Computed values

According to DFT-r2SCAN, Mn2IrTe (P4/nmm) has a magnetic energy difference ΔE = E_other − E_FM (lowest-energy other order) of -237 meV per magnetic atom.
According to DFT-r2SCAN, LaCoMnO6 (No. 149) (remark: the magnetic order is undecided) has a magnetic energy difference ΔE = E_other − E_FM (lowest-energy other order) of -188 meV per magnetic atom.